RuTeF (No. 156)
functional: r2SCAN
remark: doubtful: it includes the strain energy of another functional's geometry
E_f: -0.65 eV per atom

HgAl4As4Se (R3m)
functional: PBEsol
remark: without LO-TO splitting
top zone-centre optical mode: 383 cm⁻¹

ScInAl2N4 (R-3m)
functional: DD-RSH-CAM
calculated minimum direct band gap: 4.055 eV

SnPb3Cl8 (No. 8)
functional: PBEsol
conduction-band effective mass: 0.60 mₑ

RbLiSe (P-6m2)
functional: PET-OMat-S+D3(BJ) (machine-learned potential)
lowest optical-branch frequency at the BZ center (negative for an imaginary mode): 87.85 cm⁻¹
average κ_L at 300 K: 2.913 W/m-K
phonon thermal conductivity perpendicular to the c-axis at 300 K: 3.244 W/m-K
c-axis phonon thermal conductivity κ_ph at T = 300 K: 2.251 W/m-K
mean phonon thermal conductivity κ_ph at 300 K, excluding phonon-isotope scattering: 3.035 W/m-K

KNaHfF6 (No. 149)
functional: HSE06
calculated energy band gap: 9.28 eV

ordered Ga0.75Al0.25P (No. 160), -1.6% uniaxial strain along [0001]
functional: GFN1-xTB (tight binding)
E_strain: 2.168 meV atom⁻¹
axial stress under uniaxial loading (tensile positive): -1.971 GPa

Ti2PdB2 (No. 65)
functional: SevenNet-0 (machine-learned potential)
remark: doubtful: it relaxed to a cell whose proportions differ from the given one's by over 8%
lowest optical-branch frequency at the BZ center (negative for an imaginary mode): 84.57 cm⁻¹

Ba2Zn4AlGaPb2 (No. 38)
functional: PET-MAD-S 1.6 (machine-learned potential)
E_f: -0.36 eV per atom

BiSbIn2O6 (No. 146)
functional: BEEF-vdW
volume per atom: 15.6 Å³/atom

InGa3Al2P6 (Cm)
functional: PBEsol
remark: without LO-TO splitting
top zone-centre optical mode: 440 cm⁻¹

TaWMo2P4 (No. 42)
functional: MS0
electronic DOS in a window of about ±0.2 eV centered on the Fermi energy: 0.386 states/eV per atom